Simulation summary

[DFT-LDA] TiO2 in the rutile structure with Y on 2 of the Ti sites and 1 O site left vacant in 8 formula units, 0% biaxially strained (110) film, most stable arrangement identified, orthorhombic Imm2, axes as in ideal rutile, taking a ≤ b, single-domain state at constant strain and 0 K (remark: the same calculation in r2SCAN+rVV10 missed its lab check; for one orientation of the dopants; undoped rutile TiO2 comes out much too soft): through-thickness large-signal dielectric constant κ for a ±1 MV/cm field swing = 13.9, out-of-plane polarization change ΔP⊥ under an applied field of 1 MV/cm = 1.15 μC cm⁻², energy stored per unit volume at a through-thickness field of 1 MV/cm = 0.57 J/cm³
[HSE06 on r²SCAN+rVV10 geometries] substrate-free ZrO2 film 6 cation layers thick, cut parallel to the (001) plane of the tetragonal P42/nmc crystal, hkl in the 3.6 × 3.6 × 5.2 Å cell setting, 1 H2O/26 Å² adsorbed on each face (remark: not checked against measurements; the film left that phase as it relaxed, and what it became depends on the search; sensitive to the arrangement of H; the k-mesh can miss a band edge): VBM depth below the mean vacuum level of the two faces = 7.89 eV, average electron affinity (EA) of the top and bottom surfaces = 2.32 eV, calculated bandgap energy (counting any surface states) = 5.57 eV
[transition-state theory with Eckart tunneling on ωB97M-V//ωB97X-D3(BJ)] gas-phase ligand exchange via proton transfer Zn(C2H5)2 + (CH3)2NNH2 → Zn(CH3N(CH3)NH)(C2H5) + C2H6 (remark: this method missed its lab check on rates): log10 of the ratio of reaction rate to collision rate at 100 °C in the high-pressure limit = -18.0, log10 of the ratio of reaction rate to collision rate at 200 °C in the high-pressure limit = -15.7, log10 of the ratio of reaction rate to collision rate at 300 °C in the high-pressure limit = -14.1, log10 of the ratio of reaction rate to collision rate at 400 °C in the high-pressure limit = -12.9
[r²SCAN with HSE06 band edges] Pb2ZrTiO6 [R3m], Nb on Zr's site (remark: this method missed its lab check): highest stable charge q = 1 e